Formula; Space group; Case; Method; Result
V4Fe3AgO12; R-3; -; PBE+U; cell volume per atom 10.5 Å3/atom
ZnSnN2 (zinc tin nitride); R3m, no. 160; (0001) biaxial strain, ε = -1%; DFT (LDA); cell volume per atom 12.9 Å3/atom
yttrium scandium gallium nitride YSc2GaN4; P4mm, no. 99; -; DFT-PBEsol; CBM effective mass 0.46 mₑ
B1 rubidium hydride; -; (001) biaxial strain, ε = +1.5%; vdW-DF-cx; wavenumber of the lowest-lying optical phonon at the Brillouin zone centre (negative if imaginary) 383.9 cm^-1